First-principles data

TlPHSe3 in No. 12 by r2SCAN+rVV10 → electron effective mass mn* (density of states) 0.41 m₀, NC (300 K) 6.5e+18 cm⁻³, CB1–CB2 separation 0.22 eV, effective mass of a hole (m*h) 0.94 m₀, density-of-states mass md* for holes 1.4 m₀, NV (300 K) 3.9e+19 cm⁻³
RbNa2PmI6 in No. 146 by r2SCAN+rVV10 → electron effective mass mn* (density of states) 14 m₀, NC (300 K) 1.3e+21 cm⁻³, CB1–CB2 separation 0.01 eV, effective mass of a hole (m*h) 6.1 m₀, density-of-states mass md* for holes 11 m₀, NV (300 K) 8.9e+20 cm⁻³